Compound; Case; Theory; Remark; Activation energy [eV]
pristine TiN(100); "reaction C2H5O* → C2H5* + O* at a full inhibitor layer of ethanol (bound by EtOH → C2H5O* + ½ H2; 6.7 per nm²), 1.78 nm² supercell"; rev-vdW-DF2//r2SCAN+rVV10; r2SCAN+rVV10 missed its lab check on layers' densities and losses; 2.00
amorphous HfO2 film surface with an areal OH density of 6.7/nm²; "reaction C6H6O3P* + H* → C6H6 + HO3P* at a full inhibitor layer of phenylphosphonic acid (bound by PhPO3H2 + OH* → PC6H5O3* + H* + H2O; 3.3 per nm²), 1.19 nm² supercell"; HSE06-D3(BJ)//r2SCAN+rVV10; "r2SCAN+rVV10 missed its lab check on layers' densities and losses; one patch of a glass that a learned potential made"; 2.77